Calculated properties

Formula & System & Theory & Remark & Result \\
\hline
Mo(N(CH₃)₂)4 adsorbed on the Mo(321) surface carrying 7.2 preadsorbed C atoms per nm² & slab cell with a surface area of 1.67 nm² & rev-vdW-DF2 & the surface itself rearranges; an adsorbed state may be short-lived & q_Bader(ads) -0.11 e; ΔWF on adsorption -1.03 eV; highest harmonic vibrational frequency of the adsorbate 3074 cm⁻¹ \\
CCHCHCHCO adsorbed on the Ir(100) surface & - & rev-vdW-DF2 & - & q_Bader(ads) -0.58 e; adsorption-induced work function shift Δφ for a surface area of 1.19 nm² per adsorbate -0.28 eV; highest harmonic vibrational frequency of the adsorbate 2989 cm⁻¹ \\